Computed values

According to RPBE ΔSCF on r²SCAN+rVV10 geometries, a surface N atom (bonded to 5 Ti, and to Ga of the adsorbate; level with the adsorbate-free surface's top heavy atom) beside the adsorbed product of the step GaEt3 → GaEt2* + Et* on pristine TiN(100) (adsorbed at an areal density of 0.86/nm²) (remark: its lab check passed, but had no case like this; the product may have lower forms) has a core-level N 1s binding energy (from the Fermi level, calibrated to one measured line) of 397.01 eV and a core-level N 1s binding-energy shift (relative to the substrate's own line) of -0.21 eV. According to LAK ΔSCF on r²SCAN geometries, an N atom (bonded to 6 Ti at 2.11 to 2.13 Å; 4.2 Å into the electrode from the electrode's outer plane) in a stack of TiN(001)/a-Ta2O5/TiN(001) stack (remark: atoms' shifts narrowly missed their lab check; one small model of the interface) has a core-level N 1s binding energy (from the Fermi level, calibrated to one measured line) of 397.08 eV and a core-level N 1s binding-energy shift (relative to the mean line inside the electrode) of -0.02 eV. At the PBEsol ΔSCF on r²SCAN+rVV10 geometries level, a surface N atom (bonded to H and Si, and to Sb of the adsorbate; accepting an H bond from N, donating an H bond to N; level with the adsorbate-free surface's top heavy atom) beside the adsorbed product of the step N-H* + SbCl3 → N-SbCl2* + HCl on NH2- and NH-covered beta-phase Si3N4(0001) (6.0 and 6.0 per nm², respectively) (adsorbed at an areal density of 0.67/nm²) (remark: its lab check passed, but had no case like this; the product may have lower forms; less sure, as electrons probably drifted into a level that the hole pulls down) shows a core-level N 1s binding energy (from the vacuum level of the adsorbate-free surface, calibrated to one measured line) of 401.65 eV and a core-level N 1s binding-energy shift (relative to the substrate's own line) of 1.10 eV. According to HSE06 ΔSCF on r²SCAN+rVV10 geometries, an N atom (bonded to N and C, and to Hf of the surface) of intact adsorbed benzotriazole on clean (-111) face of HfO2 in the monoclinic phase (adsorbed at an areal density of 0.76/nm²) (remark: its lab check passed, but had no case like this; at best metastable, as a reacted form is lower; less sure, as electrons probably drifted into a level that the hole pulls down) has a core-level N 1s binding energy (from the vacuum level of the adsorbate-free surface, calibrated to one measured line) of 406.26 eV. At the HSE06 ΔSCF on r²SCAN+rVV10 geometries level, an N atom (bonded to 2 H and N, and to Ti of the surface) of intact adsorbed N2H4 on clean anatase-TiO2(101) slab (adsorbed at an areal density of 0.86/nm²) shows a core-level N 1s binding energy (from the vacuum level of the adsorbate-free surface, calibrated to one measured line) of 406.29 eV. According to PBEsol ΔSCF on r²SCAN+rVV10 geometries, an N atom (bonded to 2 C and Si) of intact adsorbed (di-sec-butylamino)silane on uncovered (111) face of copper (adsorbed at an areal density of 1.14/nm²) (remark: its lab check passed, but had no case like this) has a core-level N 1s binding energy (from the Fermi level, calibrated to one measured line) of 398.24 eV. At the PBEsol ΔSCF on r²SCAN+rVV10 geometries level, a surface N atom (bonded to 3 Ta, and to W of the adsorbate; 0.7 Å above the adsorbate-free surface's top heavy atom) beside intact adsorbed W(NtBu)2(NMe2)2 on distorted, bare (100) slab of cubic TaN (adsorbed at an areal density of 0.65/nm²) (remark: its lab check passed, but had no case like this; the thin slab distorts; the surface is metastable, as it has a lower form; the slab is probably too thin, so it may be 0.4 eV off; at best metastable, as a reacted form is lower; a bond of the surface opens) shows a core-level N 1s binding energy (from the Fermi level, calibrated to one measured line) of 397.24 eV and a core-level N 1s binding-energy shift (relative to the substrate's own line) of -1.40 eV. According to HSE06 ΔSCF on r²SCAN+rVV10 geometries, an N atom (in a molecule with no bond to the surface; bonded to H and 2 C) of intact adsorbed imidazole on OH/H-terminated Si(100)-(2×1) (one of each per dimer, all OH on the same side of the dimer row) (adsorbed at an areal density of 0.85/nm²) (remark: the surface is metastable, as it has a lower form) has a core-level N 1s binding energy (from the vacuum level of the adsorbate-free surface, calibrated to one measured line) of 406.21 eV. According to PBEsol ΔSCF on r²SCAN+rVV10 geometries, an N atom (bonded to 2 C and Hf; one of 2 alike) of intact adsorbed Hf(NMe2)4 on pristine InP(110) (adsorbed at an areal density of 0.68/nm²) (remark: its lab check passed, but had no case like this) has a core-level N 1s binding energy (from the vacuum level of the adsorbate-free surface, calibrated to one measured line) of 403.08 eV. At the HSE06 ΔSCF on r²SCAN+rVV10 geometries level, an N atom (in N2, which has no bond to the surface; bonded to N; one of 2 alike) of reacted N2O (split into N2 (with no bond to the surface) and O (on Ga)) on pristine GaAs(110) (adsorbed at an areal density of 0.74/nm²) (remark: its lab check passed, but had no case like this; other products may be lower; less sure, as electrons probably drifted into a level that the hole pulls down; a charge-transfer final state, so the main line may lie higher) shows a core-level N 1s binding energy (from the vacuum level of the adsorbate-free surface, calibrated to one measured line) of 406.72 eV. According to RPBE ΔSCF on r²SCAN+rVV10 geometries, an N atom (bonded to 2 H and C, and to Mo of the surface; donating an H bond to O) of intact adsorbed (3-aminopropyl)triethoxysilane on bare Mo(110) (coverage 0.65 per nm²) (remark: its lab check passed, but had no case like this) has a core-level N 1s binding energy (from the Fermi level, calibrated to one measured line) of 400.12 eV. At the RPBE ΔSCF on r²SCAN+rVV10 geometries level, an N atom (bonded to N and C, and to Si of the surface) of intact adsorbed benzotriazole on bare CoSi2(111), ending in a Si-Co-Si trilayer (coverage 0.91 per nm²) (remark: its lab check passed, but had no case like this) shows a core-level N 1s binding energy (from the Fermi level, calibrated to one measured line) of 399.95 eV.